Simulation summary

a calculation of effective masses (r2SCAN on HSE06's structure, without spin-orbit coupling) gives rocksalt-derived Mg₂NbN₃ in C2/m a VB1–VB2 splitting at the VBM of 0.01 eV.
a calculation of effective masses (r2SCAN on HSE06's structure, without spin-orbit coupling) gives monoclinic Ga₂S₃ in Cc a VB1–VB2 splitting at the VBM of 0.74 eV.